DFT results

Q: What does r²SCAN+U give for InCr2VO6 [R3]?
A: The effective mass of electrons is 44.00 m₀.